Simulation summary

[r2SCAN+rVV10] ZnMoF6 in R-3, (11-20) surface, 5.2 Å film: surface energy σ = 0.59 J m⁻²
[DFT (r2SCAN)] CaLiAs(001) slab in No. 62, 7.8-Å-thick slab: surface energy σ = 0.86 J m⁻²
[DFT-PBEsol] AuPd2Y2(100) slab in No. 127, 14.8-Å-thick slab: surface energy σ = 1.34 J m⁻²
[PET-OMat-S (machine-learned potential)] In2Ag3Au3(11-20) slab in No. 156, 4.4-Å-thick slab: surface energy σ = 0.61 J m⁻²